Calculated properties

TiBaO$_2$S [Pm, monoclinic] / PBE (remark: without LO-TO splitting) / highest zone-center phonon frequency: 754 cm-1
VTi$_3$Si$_2$Ge$_2$ [Pmmm, orthorhombic] / revPBE / computed band gap: 0.00 eV
CoIrRuTa [Pmmm, orthorhombic], uniaxial ε_[100] = +1.6%, ε$_⊥$ = 0 / PET-OMat-S (machine-learned potential) / energy relative to the unstrained cell: 4.101 meV/atom / uniaxial stress, positive in tension: 5.763 GPa
AgBiPCl [Pmn21] / PBE+D3(BJ) / lattice constant a: 4.067 Å / lattice constant b: 10.70 Å / lattice constant c: 4.258 Å / density: 6.871 g/cm³ / mean distance to the nearest neighbour: 2.553 Å / shortest distance from Bi to its first shell of neighbours: 2.715 Å
Cd$_3$PbS$_2$Se$_2$ [Cm, monoclinic], +1% (100) biaxial strain / PBEsol / mean electron effective mass: 0.26 m_e
Cd3HgZn2Te6 [P3m1] / PBE / volume: 33.8 Å³/atom
ZrAl$_2$CaO$_6$ [R32, rhombohedral] / SevenNet-0 (machine-learned potential) / formation energy: -3.07 eV/atom
zinc-blende ZnS [F-43m], +1.6% uniaxial strain along [001], other dimensions held / PET-OMAD-S (machine-learned potential) / energy relative to the unstrained cell: 1.594 meV/atom / uniaxial stress, positive in tension: 1.633 GPa
CoLiF$_4$ [P2$_1$/c, monoclinic] / r2SCAN (remark: not the ground state) / net magnetic moment: 0.67 μB/atom
ZnMgSe$_2$ [Cmmm, orthorhombic] / SevenNet-l3i5 (machine-learned potential) / formation energy: -0.93 eV/atom
SnGeSi$_4$N$_8$ [Pm, monoclinic] / PET-OMAD-S (machine-learned potential) / elastic Debye temperature: 628.0 K
SnZrO3 [R3m] / PBEsol / density: 5.927 g/cm³ / mean distance to the nearest neighbour: 2.061 Å / lattice constant a: 5.882 Å / lattice constant c: 7.237 Å / mean distance from the O site to its 3 nearest neighbours: 2.150 Å
Zn$_6$MgO$_7$ [Imm2, orthorhombic], +2% (001) biaxial strain / MACE-MPA-0 (machine-learned potential) / volume: 12.5 Å³/atom
Al$_2$RuLa$_3$O$_9$ [P4/mmm, tetragonal] / LAK (remark: doubtful) / net magnetic moment: 0.07 μB/atom
Sn$_5$Ge$_{11}$ [P3m1, trigonal], pressure: 3 GPa / PET-MAD-S 1.6 (machine-learned potential) / volume: 25.5 Å³/atom
GaIn$_2$PAs$_2$ [P3m1, trigonal], under uniaxial strain of +2% in the [0001] direction / HSEsol / computed smallest direct gap: 0.492 eV